Calculated properties

| Crystal | Case | Functional | Remark | ⁶⁹Ga Fermi-contact hyperfine constant [MHz] | Smallest-magnitude ⁶⁹Ga A-tensor principal value [MHz] | Intermediate-magnitude principal value of the ⁶⁹Ga hyperfine tensor [MHz] | Principal ⁶⁹Ga HFCC (largest in magnitude) [MHz] |
|---|---|---|---|---|---|---|---|
| amorphous gallium-zinc oxide (1:1 Ga:Zn) | Ga atom (neighbours O at 1.85, 1.86, 1.87 and 1.88 Å; nearest metal Zn at 3.00 Å; 4.25 Å from the defect) at an O vacancy (charge +1; the missing O was bonded to 2 Ga and 2 Zn; nearest metals Ga at 1.7 Å, Zn at 2.0 Å, Ga at 2.5 Å, Zn at 2.7 Å and Zn at 2.9 Å) | r2SCAN meta-GGA | not checked against measurements; a learned potential made the glass; this method's Ga and In couplings were 30 to 70% too small in two measured radicals; the isotropic part lacks core polarization; this form is never the stable one in HSE06 | 122 | 118 | 118 | 131 |
| amorphous InGaZnO4 | Ga atom (neighbours O at 1.84, 1.84 and 1.88 Å; nearest metal Zn at 2.93 Å; 1.91 Å from the defect) with the most spin in its sphere at an O vacancy (charge +1; the missing O was bonded to 1 In, 1 Ga and 2 Zn; nearest metals Ga at 1.9 Å, Zn at 2.3 Å, In at 2.4 Å, Zn at 2.4 Å and In at 3.6 Å) | LAK on r2SCAN geometries | not checked against measurements; a learned potential made the glass; it may ionize in a larger cell; the isotropic part lacks core polarization; this form is never the stable one in HSE06 | 2521 | 2446 | 2446 | 2671 |
| Ga₂O₃ (amorphous) | Ga atom (neighbours O at 1.88, 1.89, 1.95, 1.98 and 2.04 Å; nearest metal Ga at 2.84 Å; 3.56 Å from the defect) at an O vacancy (charge +1; the missing O was bonded to 3 Ga; nearest metals Ga at 1.8 Å, Ga at 1.8 Å, Ga at 1.9 Å, Ga at 3.4 Å and Ga at 3.5 Å) | LAK on r2SCAN geometries | not checked against measurements; a learned potential made the glass; the isotropic part lacks core polarization; this form is never the stable one in HSE06 | 31.0 | 28.6 | 29.0 | 35.4 |
| non-crystalline In–Ga–Zn oxide with [In]:[Ga]:[Zn] = 1:4:1 | Ga atom (neighbours O at 1.85, 1.86 and 1.88 Å; nearest metal Ga at 2.92 Å; 1.64 Å from the defect) with the most spin in its sphere at an O vacancy (charge +1; the missing O was bonded to 3 Ga; nearest metals Ga at 1.6 Å, Ga at 1.8 Å, Ga at 2.4 Å, Ga at 3.6 Å and Ga at 3.7 Å) | LAK on r2SCAN geometries | not checked against measurements; a learned potential made the glass; the isotropic part lacks core polarization; this form is never the stable one in HSE06 | 1341 | 1278 | 1281 | 1464 |
| amorphous gallium-zinc oxide (5:1 Ga:Zn) | Ga atom (neighbours O at 1.82, 1.83, 1.86 and 1.88 Å; H at 2.19 Å; nearest metal Ga at 3.01 Å; 2.19 Å from the defect) at interstitial H (charge 0; as H on metal; nearest metals Zn at 1.9 Å, Ga at 1.9 Å, Ga at 2.2 Å, Ga at 2.9 Å and Zn at 2.9 Å) | r2SCAN meta-GGA | a learned potential made the glass; this method's Ga and In couplings were 30 to 70% too small in two measured radicals; the isotropic part lacks core polarization; this form is never the stable one in HSE06 | -58.7 | -56.6 | -59.1 | -60.2 |
| amorphous indium-gallium oxide (1:2 In:Ga) | Ga atom (neighbours O at 1.92, 1.96, 1.98, 2.00, 2.00 and 2.05 Å; nearest metal Ga at 2.86 Å; 4.53 Å from the defect) at an O vacancy (charge +1; the missing O was bonded to 2 In and 1 Ga; nearest metals Ga at 1.9 Å, In at 2.1 Å, In at 2.7 Å, Ga at 3.5 Å and Ga at 3.5 Å) | LAK on r2SCAN geometries | not checked against measurements; a learned potential made the glass; the isotropic part lacks core polarization; this form is never the stable one in HSE06 | 26.4 | 25.4 | 25.6 | 28.1 |
| amorphous Ga-Zn oxide (Ga:Zn = 1:2) | Ga atom (neighbours O at 1.86, 1.87, 1.96 and 2.23 Å; nearest metal Zn at 2.87 Å; 1.9 Å from the defect) with the most spin in its sphere at an O vacancy (charge +1; the missing O was bonded to 2 Ga and 1 Zn; nearest metals Zn at 1.8 Å, Ga at 1.9 Å, Ga at 2.3 Å, Zn at 2.8 Å and Ga at 3.4 Å) | HSE06 on r2SCAN geometries | not checked against measurements; a learned potential made the glass; it may ionize in a larger cell; this method's Ga and In couplings were 30 to 70% too small in two measured radicals; the isotropic part lacks core polarization; this form is never the stable one in HSE06 | 1514 | 1460 | 1464 | 1617 |
| amorphous indium-gallium oxide (1:5 In:Ga) | Ga atom (neighbours O at 1.90, 1.92, 1.97 and 2.01 Å; nearest metal Ga at 2.90 Å; 1.92 Å from the defect) with the most spin in its sphere at an O vacancy (charge +1; the missing O was bonded to 3 Ga; nearest metals Ga at 1.7 Å, Ga at 1.9 Å, Ga at 2.2 Å, Ga at 3.4 Å and Ga at 3.5 Å) | LAK on r2SCAN geometries | not checked against measurements; a learned potential made the glass; the isotropic part lacks core polarization; this form is never the stable one in HSE06 | 1261 | 1203 | 1205 | 1375 |
| amorphous In-Ga-Zn oxide (In:Ga:Zn = 1:2:1) | Ga atom (neighbours O at 1.79, 1.80 and 1.86 Å; nearest metal Ga at 3.03 Å; 2.61 Å from the defect) at an O vacancy holding one H (charge 0; as H on metal; the missing O was bonded to 1 In and 2 Ga; nearest metals Ga at 1.9 Å, In at 2.1 Å, Ga at 2.6 Å, Zn at 2.7 Å and In at 3.3 Å) | LAK on r2SCAN geometries | not checked against measurements; a learned potential made the glass; the isotropic part lacks core polarization; this form is never the stable one in HSE06 | 581 | 536 | 537 | 669 |
| amorphous gallium-zinc oxide (2:1 Ga:Zn) | Ga atom (neighbours O at 1.85, 1.93, 1.93, 1.98 and 2.10 Å; nearest metal Ga at 2.83 Å; 5.07 Å from the defect) at an O vacancy holding one H (charge 0; as H on metal; the missing O was bonded to 2 Ga and 1 Zn; nearest metals Ga at 1.8 Å, Ga at 2.1 Å, Zn at 2.4 Å, Ga at 3.6 Å and Ga at 3.6 Å) | LAK on r2SCAN geometries | not checked against measurements; a learned potential made the glass; it may ionize in a larger cell; the isotropic part lacks core polarization; this form is never the stable one in HSE06 | 120 | 118 | 118 | 124 |
| non-crystalline In–Ga–Zn oxide with [In]:[Ga]:[Zn] = 4:1:1 | Ga atom (neighbours O at 1.82, 1.83 and 1.88 Å; nearest metal Ga at 2.98 Å; 2.65 Å from the defect) with the most spin in its sphere at an O vacancy holding one H (charge 0; as H on metal; the missing O was bonded to 3 In and 1 Ga; nearest metals In at 2.1 Å, In at 2.4 Å, Ga at 2.6 Å, In at 3.0 Å and In at 3.0 Å) | r2SCAN meta-GGA | not checked against measurements; a learned potential made the glass; this method's Ga and In couplings were 30 to 70% too small in two measured radicals; the isotropic part lacks core polarization; this form is never the stable one in HSE06 | 1815 | 1739 | 1741 | 1966 |
| non-crystalline In–Ga–Zn oxide with [In]:[Ga]:[Zn] = 2:1:3 | Ga atom (neighbours O at 1.85, 1.86 and 1.91 Å; nearest metal Zn at 3.07 Å; 1.67 Å from the defect) with the most spin in its sphere at an O vacancy (charge +1; the missing O was bonded to 1 Ga and 2 Zn; nearest metals Ga at 1.7 Å, Zn at 2.0 Å, Zn at 2.1 Å, Zn at 3.0 Å and Ga at 3.5 Å) | LAK on r2SCAN geometries | not checked against measurements; a learned potential made the glass; the isotropic part lacks core polarization; this form is never the stable one in HSE06 | 2086 | 2013 | 2014 | 2229 |